DFT results

compound	system	functional	remark	initial-state Ga 1s core-level shift (CLS) from the mean Ga binding energy in the defect-free film [eV]	initial-state contribution to the Ga 1s binding energy shift, referenced to the same atom with no defect present [eV]
amorphous InGaZnO4	Ga atom (bonded to 4 O; 3.50 Å from the defect) at interstitial H (charge -1; as H on metal; nearest metals Ga at 1.6 Å, In at 2.1 Å, In at 2.7 Å, Zn at 3.3 Å and In at 3.4 Å)	DFT-r2SCAN	not checked against measurements; a learned potential made the glass; usually not the lowest form at this charge; without the cell's charged background, about 0.2 eV higher per unit of positive charge; with the core hole its sign may differ	0.03	-0.84